Calculated properties

| crystal | case | method | remark | segregation energy from its most stable form, off the lattice sites beside an empty Al site, in bulk Al (negative if bound) [eV] |
|---|---|---|---|---|
| F segregated at the Σ5 (310)[001] symmetric tilt grain boundary in fcc Al | substituting for Al 0.9 Å from the boundary plane, one solute atom per 1.01 nm² | DFT (r2SCAN) | this method missed its lab check | -0.27 |